alpha-Al2O3 (R-3c), C on Al's site next to Ge on Al's site, charge +1, spin 1/2, about C3 symmetry, nucleus: Al with 6 O at 1.84 to 1.97 Å, 2.84 Å from the atom with the most spin, mean of 3 alike by DD-PBE0 on HSE06 geometries (remark: the isotropic part lacks core polarization) -> isotropic component of the aluminum-27 hyperfine interaction 2.30 MHz, axial part b of the aluminum-27 hyperfine interaction (A∥ = A_iso + 2b) 0.96 MHz
wurtzite AlN, complex of a Hf-on-Al substitution and a Hf-on-Al substitution (Hf_Al–Hf_Al), charge -1, spin 1/2, about Cs symmetry, nucleus: Al with 4 N at 1.80 to 1.90 Å, 3.2 Å from the atom with the most spin, mean of 2 alike by HSE (remark: the isotropic part lacks core polarization) -> isotropic component of the aluminum-27 hyperfine interaction 15.7 MHz, axial part b of the aluminum-27 hyperfine interaction (A∥ = A_iso + 2b) 1.16 MHz